DFT-r2SCAN predicts that Mo3RuCN in No. 44 (+1% uniaxial strain along [100]) (remark: doubtful: the average over energy may be far from the value at the Fermi level itself, and can even change the other way) has an electronic density of states near the Fermi level (within about 0.2 eV) of 0.652 states/eV per atom.

vdW-DF3-opt2 predicts that Zr2NiSbP in P63/mmc (on the lattice of Zr2NiAsP) (remark: doubtful) has an electronic density of states near the Fermi level (within about 0.2 eV) of 0.342 states/eV per atom.

DFT-r2SCAN predicts that SrPb2Te3 in No. 164 has a V/N of 36.0 A^3/atom.

DFT (LDA) gives C10H15N3S8 in No. 1 (remark: doubtful: it includes the strain energy of another functional's geometry) an E_f of -0.12 eV/atom.

DFT-HSE06 gives CrCu7 in No. 225 a bulk modulus of 116 GPa.

DFT-HSE06 predicts that double perovskite LiLa2RuO6 (+1% uniaxial strain along [100]) has a net magnetization of 0.30 μ_B/atom.

HLE16 predicts that Lu2TaNbN4O2 in No. 6 (remark: doubtful) has a hole conductivity effective mass (directional harmonic mean) of 1.580 m_e.

PET-OMat-S (machine-learned potential) predicts that Ta5W4Ru in No. 123 has a C44 of 73.92 GPa, a VRH Poisson's ratio of 0.347, an aggregate compressional wave velocity V_P of 4.516 km s⁻¹, a S-wave velocity of the polycrystalline material of 2.186 km s⁻¹ and an elastic Debye temperature θ_D of 285.2 K.

PET-OMAD-S (machine-learned potential) predicts that LaCuAuGa2 in No. 119 has a C44 of 9.86 GPa, a VRH Poisson's ratio of 0.413, an aggregate compressional wave velocity V_P of 3.434 km s⁻¹, a S-wave velocity of the polycrystalline material of 1.324 km s⁻¹ and an elastic Debye temperature θ_D of 167.1 K.

DFT-r2SCAN gives Cd5Zn2Se3Te4 in No. 160 a unit cell dimension a of 4.417 Å, a lattice parameter c of 75.88 Å, a density of 5.595 g/cm3, an average nearest-neighbor distance of 2.660 Å, a shortest Te–neighbor distance in the first coordination shell of 2.642 Å and a longest Te bond length in the first coordination shell of 2.837 Å.

GW (G0W0 from r2SCAN) gives YCuW2O8 in No. 2 a calculated minimum vertical band gap of 2.720 eV.

DFT-r2SCAN gives gadolinium orthoarsenate in No. 88 (on the lattice of GdTaO4) (remark: doubtful) a hole conductivity effective mass (directional harmonic mean) of 2.406 m_e.

DFT-r2SCAN predicts that ErAgTe2 in No. 113 (at 4 GPa) has a V/N of 27.2 A^3/atom.

HSE06+D3 gives SnF4 in C2/c a calculated minimum vertical band gap of 5.465 eV.

rMS-RPBEl predicts that Sr4Rh3P in Pmm2 has an electronic density of states near the Fermi level (within about 0.2 eV) of 0.686 states/eV per atom.

LDA (VWN) gives LiHfRhPb in No. 216 a hole conductivity effective mass (directional harmonic mean) of 0.560 m_e.

DFT-PBEsol predicts that ordered Ga0.6Al0.4As in No. 119 (-2% biaxial strain in the (001) plane) has an E(ε) − E(0) of 6.823 meV per atom and an average in-plane normal stress (+ tensile, − compressive) of -2.404 GPa.

DFT-PBEsol gives KGaTe2 in I-42d a calculated band gap of 1.31 eV.

DFT-PBEsol gives CdZnGe2As4 in I-4 (-0.8% uniaxial strain along [001]) an E(ε) − E(0) of 0.274 meV per atom and a uniaxial stress (tension positive) of -0.452 GPa.

DFT-r2SCAN predicts that Ta5WCo6 in No. 71 (remark: doubtful: a missing or small moment may come from starting with too little spin, or none) has an E_f of -0.03 eV/atom.

rev-vdW-DF2 predicts that SnO in Pca21 has an arithmetic mean of the Voigt and Reuss shear moduli of 13.94 GPa, an E_Hill of 32.39 GPa and a VRH Poisson's ratio of 0.162.

SevenNet-0 (machine-learned potential) gives VTaCoSi2 in No. 119 a V/N of 14.5 A^3/atom.

SevenNet-l3i5 (machine-learned potential) predicts that Fe6Ga2N in No. 123 (+1.6% biaxial strain in the (001) plane) has an E(ε) − E(0) of 3.216 meV per atom and an average in-plane normal stress (+ tensile, − compressive) of 2.772 GPa.

DFT-PBEsol predicts that Ta4Ni in No. 69 has an electronic density of states near the Fermi level (within about 0.2 eV) of 1.118 states/eV per atom.

HSE06+D3(BJ) predicts that W2MoS4Te2 in No. 8 (+1% uniaxial strain along [010]) has a calculated minimum vertical band gap of 1.834 eV.

OFR2 gives Cd3MgO in Pm-3m an electronic density of states near the Fermi level (within about 0.2 eV) of 0.375 states/eV per atom.

DFT-PBEsol gives SrY2Te4 in P2/m an E_f of -1.50 eV/atom.

DFT (LDA) predicts that BaCaO2 in P4/mmm has a C33 of 187.7 GPa, a C44 of 46.73 GPa, a VRH Poisson's ratio of 0.279, an aggregate compressional wave velocity V_P of 5.733 km s⁻¹, a S-wave velocity of the polycrystalline material of 3.173 km s⁻¹ and an elastic Debye temperature θ_D of 408.7 K.

DFT-HSE06 predicts that KYbS2 in P63/mmc has a bulk modulus of 48 GPa.

PET-MAD-S 1.6 (machine-learned potential) predicts that Y3RuZn3Ge2 in No. 189 has an arithmetic mean of the Voigt and Reuss shear moduli of 52.48 GPa, an E_Hill of 129.1 GPa, a C11 of 129.8 GPa, a C12 of 35.58 GPa, a C13 of 61.14 GPa and a C33 of 152.5 GPa.

HSE06+D3(BJ) predicts that C3H3BrN2S3 in No. 11 has an electron effective mass m* of 3.26 m_e.

GFN1-xTB (tight binding) gives 3R graphite (carbon) (+1.2% uniaxial strain along [1-100]) an E(ε) − E(0) of 4.041 meV per atom and a uniaxial stress (tension positive) of 12.57 GPa.